Simulation summary

| Compound | Symmetry | Functional | Remark | Calculated band gap [eV] |
|---|---|---|---|---|
| DyMn6Sn6 | P6/mmm | DFT (r2SCAN) | 4f levels left out | 0.00 |
| Hg7Cd8IrSe8S8 | P1 | r2SCAN+rVV10 | - | 0.00 |
| BaSrHfZrO6 | F-43m | an optimally tuned hybrid with spin-orbit coupling | - | 5.66 |
| SrCa3Sn4O12 | Pm | hybrid DFT (HSE06) | - | 3.98 |
| Mg4(CN2)N2 | Pnma | hybrid DFT (HSE06) | - | 3.23 |
| potassium barium rhodium hydride KBaRhH6 | F-43m | hybrid DFT (HSE06) | - | 4.32 |
| AlAsO3 (aluminum arsenite) | R-3 | G0W0 with spin-orbit coupling | - | 6.48 |
| Ag2CdSnSe2S2 | C2 | HSEsol | - | 0.95 |